Mg_6 on the (101) surface of α-cristobalite SiO2 bearing 4.9 F atoms per nm², before reaction with the surface | HSE06+D3(BJ)//r²SCAN+rVV10 (remark: the same calculation in r2SCAN+rVV10 missed its lab check; the flat form isn't level) | energy of the heaped or upright form relative to the flat-lying form -0.55 eV
bare monoclinic-phase HfO2 (001) substrate, Cl atom (bonded to Si; Cl-Si 2.03 Å; one of 2 alike) of intact adsorbed Si2Cl6, coverage 0.95 × 10¹⁴ cm⁻² | HSE06 ΔSCF on r²SCAN+rVV10 geometries (remark: not checked against measurements; the surface is metastable, as it has a lower form; at best metastable, as a reacted form is lower) | Cl 2p3/2 binding energy minus that of Cl bonded to Si in gaseous Si2Cl6 -1.56 eV
sapphire (Al2O3), Zn-C pair (Zn_Al–C_Al), lowest-energy configuration for each charge state | r2SCAN (remark: not checked against measurements) | (0/−1) charge transition level above the VBM 4.27 eV | pressure coefficient of ε(0/-1) − E_V -8 meV/GPa | ∂(E_CBM − ε(0/-1))/∂P 58 meV/GPa